Compound, Method, Remark, SD of the minimum one-step N₂ hopping barrier across sites bordering voids (charge state 0) [eV]
interstitial N₂ in amorphous In-Ga-O (In:Ga = 1:2), HSE06 (relaxed in HSE06), a learned potential made the glass; not checked against measurements; a lower hop is often missed; one hop doesn't show how mobile it is, 0.70